Computed values

We ran r2SCAN on Zn at the coincidence interface of Cu(111) with Ti(0001) (substituting on the most open Cu site, one solute atom per 0.66 nm², matched at 4:3 surface cells, rotated by 30°, Ti strained by -0.6% and -0.6%) (remark: not checked against measurements; an idealized interface, with no sites tried inside the Ti) and found that its segregation energy relative to a substitutional site in bulk Cu (negative = favorable segregation) is 0.07 eV.

When In at the Σ7 (321)[-111] symmetric tilt grain boundary in fcc Cu (substituting for Cu 0.5 Å from the boundary plane, one solute atom per 0.96 nm²) is calculated with r2SCAN (remark: this method missed its lab check), the segregation energy relative to a substitutional site in bulk Cu (negative = favorable segregation) is -0.51 eV.

When Re at the Cu(111)/TaN(0001) coincidence interface with N-terminated WC-type TaN (substituting at the most open Cu lattice site, areal density one solute per 0.66 nm², 4:3 cell matching, rotation angle 30°, TaN in-plane strains of -0.6% and -0.6%) is calculated with r2SCAN (remark: not checked against measurements; an idealized interface, with no sites tried inside the TaN), the segregation energy relative to a substitutional site in bulk Cu (negative = favorable segregation) is 0.04 eV.

When Ga at the metal/ceramic-type coincidence boundary joining Cu(111) to the Si-terminated (111) face of 3C-SiC (substituting at the most open Cu lattice site, areal density one solute per 0.72 nm², 13:9 cell matching, rotation angle 13.9°, SiC in-plane strains of -1.4% and -1.4%) is calculated with r2SCAN (remark: not checked against measurements; an idealized interface, with no sites tried inside the SiC), the segregation energy relative to a substitutional site in bulk Cu (negative = favorable segregation) is 0.14 eV.

We ran r2SCAN+rVV10 on Co at the coincidence interface of Cu(111) with two sheets of 2H-MoS2 (solute in place of Cu, 3.1 Å away from the interface plane, areal density one solute per 1.04 nm², 19:12 cell matching, rotation angle 6.6°, MoS2 in-plane strains of -0.2% and -0.2%) (remark: not checked against measurements; an idealized interface, with no sites tried inside the MoS2) and found that its segregation energy relative to a substitutional site in bulk Cu (negative = favorable segregation) is -0.03 eV.